Computed values

## K2NiF4-type Ba2ZrO4, Sc dopant on a Zr site, 1 of 5 replaced
HSE06 results
calculated widest gap near the Fermi level: 4.294 eV
calculated gap between filled and empty levels: 0.439 eV
net spin moment of the cell: 1 μB
largest spin moment on one atom: 0.351 μB

## InNbO3, neutral In-on-Nb antisite defect in a sheet, 30-atom simulation cell
HISS results
calculated widest gap near the Fermi level: 1.755 eV
calculated gap between filled and empty levels: 0.111 eV
net spin moment of the cell: 2 μB

## niobia [P-1, #2], Co dopant on a Nb site, 1 of 8 replaced
HSE06 results
remark: doubtful
calculated widest gap near the Fermi level: 1.374 eV
experiment: undoped Nb2O5 (phase not stated): band gap = 3.48 eV

## Bi2Se3O10 [C2/c, #15], As dopant on an O site (site 4 of 5), 1 of 20 replaced
DD-r2SCANH results
calculated widest gap near the Fermi level: 2.850 eV
calculated gap between filled and empty levels: 2.850 eV
net spin moment of the cell: 1 μB
largest spin moment on one atom: 0.447 μB

## ScZnGaO4 [R3m, #160]
HSE06 results
calculated widest gap near the Fermi level: 4.167 eV
calculated gap between filled and empty levels: 4.167 eV

## Li2RhO2F [P-3m1, #164]
HSE06 results
calculated widest gap near the Fermi level: 3.694 eV
calculated gap between filled and empty levels: 3.694 eV

## AuCoS2 [P63/mmc, #194], Rh dopant on a Co site, 1 of 8 replaced
HSE06 results
calculated widest gap near the Fermi level: 1.270 eV
calculated gap between filled and empty levels: 1.270 eV

## In3Ga2Al3As8 [Cm]
r2SCAN results
calculated widest gap near the Fermi level: 0.902 eV
calculated gap between filled and empty levels: 0.902 eV

## MnSb4Se7 [C2/m, #12], neutral Se vacancy (next to 1 Mn and 3 Sb), 36-atom simulation cell
r2SCANh results
remark: not the ground state
calculated widest gap near the Fermi level: 1.095 eV
calculated gap between filled and empty levels: 1.095 eV
net spin moment of the cell: 15 μB
largest spin moment on one atom: 4.494 μB

## KAuTe2 [P4/mbm, #127]
HSE06 results
calculated widest gap near the Fermi level: 1.375 eV
calculated gap between filled and empty levels: 1.375 eV

## YFBr2, Te dopant on a Br site in a sheet, 1 of 18 replaced
PBEsol results
remark: doubtful
calculated widest gap near the Fermi level: 1.922 eV

## SrCaU2O8 [P2/m, #10]
B3PW91 results
calculated widest gap near the Fermi level: 3.926 eV
calculated gap between filled and empty levels: 3.926 eV